oxygen interstitial close to the amorphous HfO$_2$/amorphous Al$_2$O$_3$ interface, on the a-Al$_2$O$_3$ side, 5.1 Å from interface 2, bonds: 2 O at charge +2, 3 Al at charge -2; r²SCAN (remark: one site in one model; a metastable level in HSE06; the defect moves or rebonds away from this site; the same calculation in HSE06 missed its lab check); transition level above valence band of amorphous HfO2 (0/-1): 1.10 eV
amorphous Y$_2$Si$_2$O$_7$ network, one He atom; PBE0-D3(BJ) on r2SCAN+rVV10 geometries (remark: not checked against measurements; a learned potential made the glass); barrier to permeation (highest point of the easiest path through the glass, relative to the free gas, median over 5 cells): 1.11 eV; barrier to diffusion (highest point of the easiest path through the glass, relative to the lowest site, median over 5 cells): 1.07 eV
ZrCl4 adsorbed on β-Si3N4(0001) with 6.0 Si-H and 6.0 NH per nm², coverage 0.67 per nm², intact; r2SCAN+rVV10; shortest bond from adsorbate Zr to surface H: 2.30 Å; shortest hydrogen bond (N-H···Cl, from the surface's H to the acceptor): 2.57 Å; largest change in Zr-Cl bond length on adsorption: 0.051 Å
a-SiO$_2$ surface with 4.1 Si-CH$_3$ moieties per nm², one impact of a neutral 25 eV H atom, perpendicular incidence, path missing H (1.2 Å above the top) by 0.98 Å and H (1.4 Å above the top) by 1.54 Å, slab temperature 0 K, depth origin at the host's highest atom, increasing downward; r2SCAN molecular dynamics (remark: one trajectory, not a mean; a learned potential made the glass); kinetic energy of the projectile (at 24.1 fs): 23.49 eV
elementary step Mo((CH$_3$)$_3$CN)2(N(CH$_3$)$_2$)2(ads) → Mo(CH$_3$C(CH$_2$)(CH$_3$)N)((CH$_3$)$_3$CN)(N(CH$_3$)$_2$)2(ads) + H(ads) on CH$_3$-precovered Mo(321) (5.4 CH$_3$ nm⁻²), 1.67 nm² surface supercell; harmonic transition-state theory on r2SCAN+rVV10//rev-vdW-DF2 (remark: the same calculation in rev-vdW-DF2 missed its lab check on clean surfaces' barriers; the layer rearranges into a higher form than its reference, and a lower one may exist; an adsorbed state may be short-lived; the search may have missed a lower arrangement of the layer; may be too fast, as any rise to the separated fragments isn't counted); log10 of the forward rate constant in s⁻¹ (200 °C): 8.4; log10 of the forward rate constant in s⁻¹ (300 °C): 9.2; log10 of the forward rate constant in s⁻¹ (400 °C): 9.7
gas-phase ion-pair formation e⁻ + V(NMe2) → V⁻ + NMe2⁺ (rearranged) + e⁻; CCSD(T)//ωB97X-D3(BJ) (remark: not checked against measurements); thermochemical threshold energy at 0 K: 8.34 eV
SiH(GeH$_3$)(OH)–GeH$_3$ + H2O (aqueous Si–Ge cleavage assisted by NH$_3$, SiGe cluster model), 1 M etchant, 3 more waters treated explicitly, associative channel; ωB97M-V/SMD//B3LYP-D4 (remark: this method missed its lab check; ωB97M-V's barriers for Ge and SiGe are far above those from measured etch rates); gas-phase electronic part of the Gibbs energy barrier at 25 °C: -5.5 kJ/mol; continuum solvation part of the Gibbs energy barrier at 25 °C: 0.1 kJ/mol; zero-point part of the Gibbs energy barrier at 25 °C: -0.1 kJ/mol; thermal enthalpy part of the Gibbs energy barrier at 25 °C: -1.4 kJ/mol; entropic (-TΔS) part of the Gibbs energy barrier at 25 °C: 56.6 kJ/mol
α-In$_2$Se$_3$-type monolayer AlGaTe$_3$ (Te-Al-Te-Ga-Te, bottom to top), relaxed from a polar starting structure with the fourfold-coordinated metal at the bottom and the sixfold-coordinated one on top; HSE06 on r2SCAN+rVV10 geometries (remark: not checked against measurements; the polar form is unstable; another form is lower than the polar one); valence band maximum relative to the vacuum above (at 0.30 of the way from Γ to M): -5.576 eV; conduction band minimum relative to the vacuum above (at M): -4.864 eV
Al3 As4 In1 in #215, tungsten-for-indium substitution, chemically ordered alloy; DD-RSH-CAM; highest stable charge: 1 e; lowest stable charge: -1 e
baddeleyite-type hafnium dioxide, vacancy–yttrium complex (V$_{O}$–Y$_{Hf}$), ground-state structure at each charge state q; DD-r2SCAN (remark: the supercell may bias an open shell's anisotropy; not checked against measurements); slope of the formation energy with tensile biaxial strain in the (001) plane (charge 0): -58 meV/%; slope of the formation energy with tensile strain under uniaxial stress along [100] (charge 0): -35 meV/%
tantalum(III) nitride in #189, Ni dissolved, chemical potentials bounded by the elemental phases or spontaneous vacancy formation, competing compounds not considered; r²SCAN (remark: not checked against measurements; may not be converged with the cell's size; this route is in doubt); equilibrium activation energy of diffusion as an interstitial, from its most stable site (Ta-rich): 4.36 eV; equilibrium activation energy of diffusion as an interstitial, from its most stable site (N-rich): 7.06 eV
Na monomer on Rh(110); transition-state theory on PBEsol (remark: the same calculation in r2SCAN+rVV10 missed its lab check on barriers); rate per path of hopping in the easiest direction (25 °C): 3.3e+10 s⁻¹; rate per path of hopping in the easiest direction (100 °C): 7.4e+10 s⁻¹
SiH$_3$SiH$_2$SiH$_2$ on Si-terminated tetragonal WSi$_2$(112) with 18.5 preadsorbed W atoms per nm², 1.24 nm² surface supercell; rev-vdW-DF2 (remark: an adsorbate has partly split; an adsorbed state may be short-lived; the layer is metastable); net Bader charge on the adsorbate: -1.04 e; work function change on adsorption: 0.18 eV; highest harmonic wavenumber of the adsorbate: 2125 cm-1
dimerized Si$_{0.5}$Ge$_{0.5}$(100)-(2×1) with all dimer atoms singly capped by hydrogen, etch step (*Ge)2(*SiH)Ge• + FNO(g) → (*Ge)2(*SiH)GeF + NO(g) (the dangling bond taking F from FNO), 1.22 nm² supercell; HSE06-D3(BJ)//r2SCAN+rVV10 with a CCSD(T) cluster correction (remark: not checked against measurements; one random arrangement of the alloy); reaction energy (from the separated reactants to the adsorbed products, before desorption): -2.42 eV
TiO2 in P42/mnm, cleavage on the (111) plane, rutile-type structure, a corrugated cut whose sides interlock by 0.24 Å, with O outermost on both sides; r²SCAN (remark: this cut was chosen for its relaxed work, and a flat one may break fewer bonds; on a k-mesh that may miss the band edges); calculated band gap (at a rigid opening of 0.15 Å): 2.14 eV; calculated band gap (at a rigid opening of 0.3 Å): 1.97 eV; calculated band gap (at a rigid opening of 0.45 Å): 1.76 eV; calculated band gap (at a rigid opening of 0.52 Å): 1.68 eV; calculated band gap (at a rigid opening of 0.6 Å): 1.56 eV; calculated band gap (at a rigid opening of 0.8 Å): 1.32 eV
alpha-Al2O3 in R-3c, Mg on Al's site next to N on O's site, charge 0, spin 1, about C1 symmetry, nucleus: O with 4 Al at 1.85 to 2.01 Å, 2.63 Å from the atom with the most spin; PBEsol on HSE06 geometries; isotropic ¹⁷O hyperfine coupling a: -3.58 MHz; axial ¹⁷O hyperfine coupling b (A∥ = a + 2b): -5.59 MHz; quadrupole coupling eQVzz/h of ¹⁷O: 1.59 MHz; net spin on the atom (in its Voronoi cell): 0.064 electrons
diamond cubic elemental silicon, antimony–sulfur complex (Sb$_{Si}$–S$_{Si}$), ground-state structure at each charge state q; DD-r2SCAN; relaxation volume (charge 0): 9.9 Å³; slope of the formation energy with tensile biaxial strain in the (001) plane (charge 0): -77 meV/%; slope of the formation energy with tensile strain under uniaxial stress along [110] (charge 0, minimum over orientations): -71 meV/%; slope of the formation energy with tensile strain under uniaxial stress along [110] (charge 0, maximum over orientations): -1 meV/%
zirconium(IV) carbide in #225, silver diffusion via vacancies, Zr-site substitutional–vacancy pair, vacancy also on the Zr site; optB86b-vdW on r2SCAN geometries (remark: not checked against measurements; a lower resting form isn't counted); solute-vacancy binding energy (positive if they attract): 3.11 eV
Me-amd adsorbed on Al/Ru-terminated RuAl(110), Me-amd: N,N'-dimethylacetamidinate; rev-vdW-DF2; shortest bond from adsorbate N to surface Ru: 2.08 Å; longest C-N bond length within the adsorbate: 1.47 Å; C-C bond length within the adsorbate: 1.51 Å
amorphous InGaZnO4 (cooled at 270 K/ps), mean spectrum of 64 random O atoms, defect-free, 1 eV broadening, energy scale calibrated to ZnO's measured peak; r2SCAN with a full core hole (remark: not checked against measurements; a learned potential made the glass); peak cross-section of the O K-edge absorption (the only peak): 0.94 Mb
the reaction Ir(CH2CHCH2)(CO)3* → Ir(CH2CCH2)(CO)3* + H* on Ir(211) precovered with 7.7 NH per nm², 1.82 nm² cell; r2SCAN+rVV10//rev-vdW-DF2 (remark: the same calculation in rev-vdW-DF2 missed its lab check on clean surfaces' barriers; the barrier may be far too high, as the path may not begin at the reactant's lowest pose); energy of the transition state relative to the gas-phase reactant: -3.26 eV; energy of the transition state less that on the clean surface, both relative to the gas: 1.44 eV
wurtzite aluminium nitride in #186, vacancy–gallium complex (V$_{Al}$–Ga$_{Al}$), total magnetization (μB): 2 for q = +1, 3 for q = 0; DD-r2SCAN (remark: may be a broken-symmetry spin state; such values missed their lab check); relaxation energy (charge +1, from the geometry of charge 0): 0.63 eV; Huang Rhys factor (charge +1, from the geometry of charge 0): 9.1; effective phonon energy (charge +1, along the +1/0 configuration coordinate): 59 meV; relaxation energy (charge 0, from the geometry of charge +1): 0.50 eV; Huang Rhys factor (charge 0, from the geometry of charge +1): 7.3; effective phonon energy (charge 0, along the +1/0 configuration coordinate): 54 meV
amorphous GeS$_2$ network, reaction Ge-S + H2 → Ge-H + H-S of one molecule with one Ge-S bond, one representative site, d(Ge–S) = 2.26 Å, ∠Ge–S–Ge = 83°, attacked Ge bound to 4 S, leaving S to 2 Ge; r2SCAN on r2SCAN+rVV10 geometries (remark: barely checked against measurements; a learned potential made the glass; probably about 0.2 eV too low, to judge by coupled cluster on molecules); transition-state energy (relative to the free gas and the empty glass): 2.13 eV; activation barrier (from the molecule's lowest state beside the bond): 2.09 eV
reaction HCOOH* → HCO* + OH* on Ru(10-15) precovered with 1.2 dmbd per nm², 1.69 nm² cell, dmbd: 2,3-dimethylbutadiene; RPBE//rev-vdW-DF2 (remark: any barrier to entering the layer is left out); energy of the transition state relative to the gas-phase reactant: -0.08 eV
cleavage of Si$_3$H$_8$* into SiH$_3$SiHSiH$_3$* and H* on CoSi(100) with Co/Si termination and 1.9 preadsorbed EtCp per nm², 1.56 nm² surface supercell; rev-vdW-DF2 (remark: this method missed its lab check on clean surfaces' barriers; it may split as it lands; the barrier may be too high, as the path starts above the reactants' lowest state); activation barrier from the adsorbed reactant: 0.53 eV
amorphous gallium zinc oxide with an atomic Ga:Zn ratio of 5:1, Ga atom (with a share of the trapped electrons; neighbours O at 1.85, 1.89 and 1.92 Å; nearest metal Ga at 2.49 Å; 1.52 Å from the defect) at an O vacancy (charge 0; the missing O was bonded to 3 Ga; nearest metals Ga at 1.5 Å, Ga at 1.5 Å, Ga at 2.0 Å, Ga at 3.2 Å and Zn at 3.3 Å); r²SCAN (remark: not checked against measurements; a learned potential made the glass; with the core hole its sign may differ); initial-state Ga 1s binding-energy shift (relative to its element's mean in the defect-free film): -0.30 eV; initial-state Ga 1s binding-energy shift (relative to the same atom without the defect): -0.39 eV
the reaction Co(CH3CH(CH3)NCHCHNC(CH3)CH3)(iPr-dad)* → Co(iPr-dad)* + CH3CH(CH3)NCHCHNC(CH3)CH3* on Al/Co-terminated CoAl(110), iPr-dad: 1,4-diisopropyl-1,4-diazabutadiene; harmonic transition-state theory on optB88-vdW//rev-vdW-DF2 (remark: the same calculation in rev-vdW-DF2 missed its lab check on barriers; the program warned about an electronic state; the barrier may be far too high, as the path may not begin at the reactant's lowest pose); log10 of the forward rate constant in s⁻¹ (200 °C): 3.2; log10 of the forward rate constant in s⁻¹ (300 °C): 4.9; log10 of the forward rate constant in s⁻¹ (400 °C): 6.2
bare, unpassivated (10$\bar{1}$0) GaN, Cl atom (bonded to Ga of the surface) of reacted Cl2 (split into Cl (on N) and Cl (on Ga)), surface concentration Γ = 1.01 nm⁻²; PBEsol ΔSCF on r2SCAN+rVV10 geometries (remark: its lab check passed, but had no case like this; other products may be lower); core-level Cl 2p3/2 binding energy (from the vacuum level of the adsorbate-free surface, calibrated to one measured line): 203.46 eV
SiH3SiH2SiH2 adsorbed on Ru/Si-terminated CsCl-type RuSi(110) precovered with 2.1 tmm per nm², 0.97 nm² cell, tmm: trimethylenemethane; rev-vdW-DF2 (remark: the surface itself rearranges; an adsorbate has partly split); shortest bond from adsorbate Si to surface Ru: 2.36 Å; shortest bond from adsorbate H to surface Ru: 1.72 Å; longest Si-H bond length within the adsorbate: 1.69 Å; longest Si-Si bond length within the adsorbate: 2.89 Å
clean (0001) surface of hexagonal La$_2$O$_3$, surface O atom (bonded to 3 La, and to Mo of the adsorbate; 0.3 Å above the adsorbate-free surface's top heavy atom) beside intact adsorbed MoO2Cl2, surface concentration Γ = 0.83 nm⁻²; r2SCAN on r2SCAN+rVV10 geometries (remark: a little less sure, as it converged slowly); Bader charge of O (with the core hole, counting its charge): -0.79 e
Si-H bond oxidation by H$_2$SO$_5$ in aqueous solution (Si cluster model Si(SiH$_3$)$_2$(OH)-H), extra explicit H2O: 3, etchant: 1 M and preassociated, oxidation: multistep; LC-ωPBE-D3(BJ)/SMD//B3LYP-D4 (remark: this method missed its lab check); Gibbs energy of the reactant complex relative to the separated reactants (25 °C): 15.0 kJ/mol; Gibbs energy of the first transition state relative to the separated reactants (Si-O forms and 2 H transfers, 25 °C): 58.7 kJ/mol; Gibbs energy of the intermediate relative to the separated reactants (adduct, 25 °C): 37.1 kJ/mol; Gibbs energy of the second transition state relative to the separated reactants (H-O forms, Si-H breaks, O-O breaks and 2 H transfers, 25 °C): 132.4 kJ/mol; Gibbs energy of the product complex relative to the separated reactants (25 °C): -434.4 kJ/mol
O substituting for As near the interface of Al$_2$O$_3$ with As-terminated In$_{0.5}$Ga$_{0.5}$As(001), d = 4.4 Å from interface 1 on the In$_{0.5}$Ga$_{0.5}$As side, upper In$_{0.5}$Ga$_{0.5}$As (001) face with As termination contacting Al$_2$O$_3$, 2×Ga + 2×In coordination; HSE (remark: one site in one model; a metastable level; includes a wider rearrangement of the stack; this method missed its lab check); transition level above valence band of In0.5Ga0.5As (0/-1): 0.22 eV; transition level below conduction band of In0.5Ga0.5As (0/-1): 0.30 eV; transition level above valence band of amorphous Al2O3 (0/-1): 4.29 eV; transition level below conduction band of amorphous Al2O3 (0/-1): 1.15 eV